## K2BaPb2Te4 in C2/m
PBEsol results
density: 5.511 g/cm³
mean distance to the nearest neighbour: 3.154 Å
lattice constant a: 19.00 Å
lattice constant b: 4.540 Å
lattice constant c: 9.059 Å
β of the conventional cell: 118.4 °

## titanium vanadium oxide (TiVO4) in I-4m2, tetragonal
CHGNet 0.3.0 (machine-learned potential) results
elastic constant C11: 182.9 GPa
elastic constant C12: 213.1 GPa
elastic constant C13: 119.1 GPa
elastic constant C33: 154.7 GPa
elastic constant C44: 27.65 GPa

## Cu2ZnO4 in I41/a, -2.4% biaxial strain in the (001) plane
r2SCAN results
remark: doubtful
hole mass (harmonic mean over directions): 3.252 m_e

## zirconium chromium selenide (ZrCr2Se8) in P-3m1, trigonal
r²SCAN+rVV10 results
density of states within about 0.4 eV of the Fermi level: 0.574 states/eV per atom

## potassium platinum copper oxide (K5PtCuO2) in P4/mmm, tetragonal, fixed K5PtAuO2 cell
sX-LDA results
calculated smallest direct gap: 0.886 eV

## Sr-Pd-Zn-Al compound SrPd2ZnAl in I-4m2, tetragonal
TM results
energy of formation: -0.50 eV per atom

## FeCo2B in Pnma, +2.4% biaxial strain in the (010) plane, other dimensions held
r2SCAN results
net moment: 1.43 μB per atom

## HfZrMo2S4Se4 in C2/m, monoclinic
PBEsol+DMFT results
largest lasting moment of a d shell in the paramagnet: 0.124 μB
largest instantaneous moment of a d shell: 1.750 μB
mass enhancement of the quasiparticles: 1.076

## Ca2SbI in P3m1, trigonal, fixed Ca2BiI cell
PBEsol results
remark: without LO-TO splitting
top optical phonon: 205 cm⁻¹

## Mo-Ni compound MoNi7 in P-6m2, hexagonal, (0001) plane strained biaxially by -0.5%
PBEsol results
volume: 10.8 Å³ per atom

## thorium diselenide in P4/nmm, tetragonal
PBEsol+SOC results
calculated band gap: 0.00 eV

## strontium plumbate in Pm-3m, cubic
LDA results
density of states within about 0.2 eV of the Fermi level: 0.308 states/eV per atom